DFT results

r2SCAN meta-GGA run on SnZrS₄, ultrathin sheet, +2.4% uniaxial strain in its plane, at right angles to a shortest lattice vector (remark: without LO-TO splitting) finished: highest phonon wavenumber at q = 0 (without LO–TO splitting) = 347 1/cm
DFT (PBE) run on CoPdSi₂ (P2₁/m, #11) finished: unit-cell parameter a = 5.411 angstrom, b = 3.294 angstrom, unit cell dimension c = 5.994 angstrom, crystallographic density D_x = 6.887 g/cc, mean NN distance = 2.327 angstrom, angle between the a and c axes of the conventional cell = 90.96 degrees